First-principles data

AlN (aluminium nitride), zinc-hydrogen pair (Zn_Al–H_i), M_tot = 0 μ_B at q = 0, M_tot = 1 μ_B at q = -1, metastable state at q = 0; HSE06 hybrid DFT (remark: one charge is never the lowest (negative U); from an extrapolated curve; such values missed their lab check); E(q = -1, Req of q = 0) − E(q = -1, Req of q = -1) 3.50 eV
Si (elemental silicon), gold-gallium pair (Au_Si–Ga_Si), total magnetization (μB): 1 for q = +1, 2 for q = 0; r2SCAN meta-GGA (remark: the spin is unsure; such values missed their lab check); E(q = +1, Req of q = 0) − E(q = +1, Req of q = +1) 0.03 eV; Huang–Rhys factor in charge state +1, starting from the geometry of charge state 0 1.7; effective phonon frequency ħΩ for charge state +1 in the +1/0 configuration coordinate diagram 15 meV; E(q = 0, Req of q = +1) − E(q = 0, Req of q = 0) 0.04 eV; Huang–Rhys factor in charge state 0, starting from the geometry of charge state +1 2.2; effective phonon frequency ħΩ for charge state 0 in the +1/0 configuration coordinate diagram 18 meV